crystal & symmetry & method & r2SCAN-calculated gap including spin-orbit effects [eV] & expt. \\
\hline
CaSn3Br8 & R-3m & r²SCAN with spin–orbit coupling & 2.51 & - \\
C$_{10}$H$_{10}$N$_{4}$ & P$\bar{1}$, No. 2 & r²SCAN with spin–orbit coupling & 2.63 & - \\
Ba$_{7}$Sr$_{5}$W$_{4}$N$_{16}$ & P2$_{1}$, No. 4 & r²SCAN with spin–orbit coupling & 2.56 & - \\
Pb2PdF6 & Cmce & r²SCAN with spin–orbit coupling & 1.68 & - \\
C$_{12}$H$_{30}$N$_{2}$O$_{14}$ & P$\bar{1}$, No. 2 & r²SCAN with spin–orbit coupling & 3.72 & - \\
CsRb$_{3}$Zn$_{2}$Pb$_{2}$ & Pm, No. 6 & r²SCAN with spin–orbit coupling & 0.50 & - \\
Rb$_{3}$CaSn$_{2}$Br$_{9}$ & P$\bar{3}$m1, No. 164 & r²SCAN with spin–orbit coupling & 2.11 & - \\
C11H16N4O5 & P21 & r²SCAN with spin–orbit coupling & 4.31 & - \\
KLuPo$_{2}$ & P6$_{3}$/mmc, No. 194 & r²SCAN with spin–orbit coupling & 0.64 & - \\
Sr$_{5}$W$_{2}$N$_{7}$ & P$\bar{1}$, No. 2 & r²SCAN with spin–orbit coupling & 1.60 & - \\
NaTlI$_{2}$ & R$\bar{3}$m, No. 166 & r²SCAN with spin–orbit coupling & 2.67 & - \\
Li6TlNbO6 & R-3m & r²SCAN with spin–orbit coupling & 3.64 & - \\
Sr$_{6}$N$_{2}$Te$_{3}$ & R$\bar{3}$c, No. 167 & r²SCAN with spin–orbit coupling & 2.10 & - \\
KTl$_{2}$YCl$_{6}$ & P2$_{1}$/c, No. 14 & r²SCAN with spin–orbit coupling & 4.35 & - \\
KScGeTe3 & P21/m & r²SCAN with spin–orbit coupling & 0.80 & - \\
La$_{3}$YO$_{6}$ & Ia$\bar{3}$, No. 206 & r²SCAN with spin–orbit coupling & 3.47 & - \\
KAuO & I4/mmm & r²SCAN with spin–orbit coupling & 1.76 & - \\
Cs$_{2}$Ga$_{2}$As$_{2}$O$_{7}$ & Imm2, No. 44 & r²SCAN with spin–orbit coupling & 4.10 & - \\
KSbBrF$_{3}$ & P$\bar{1}$, No. 2 & r²SCAN with spin–orbit coupling & 4.04 & - \\
ZnAs2 & P21/c & r²SCAN with spin–orbit coupling & 0.50 & band gap 0.92 eV \\
Sr$_{2}$BiInO$_{6}$ & Pn$\bar{3}$, No. 201 & r²SCAN with spin–orbit coupling & 1.25 & - \\
C10H6N2O4S & P-1 & r²SCAN with spin–orbit coupling & 1.73 & - \\
Cs$_{3}$Rb$_{4}$NaCl$_{8}$ & R$\bar{3}$m, No. 166 & r²SCAN with spin–orbit coupling & 5.32 & - \\
Ag4RhF7 & C2/m & r²SCAN with spin–orbit coupling & 0.49 & - \\